First-principles data

[r²SCAN] initially bare Ge(100), with buckled dimers (p(2×2)), then modified (added Cl: 4.7 per nm²), recoil ejection of Cl from the surface, kick along the outward normal to the Cl atom, which has 1 Cl-Ge bond to the surface and is outermost, 1.28 nm² cell at 0 K (remark: Bader's method divides the host's own bonds unreliably): avg. Bader charge (bonded Ge neighbors, pre-kick) = 0.48 e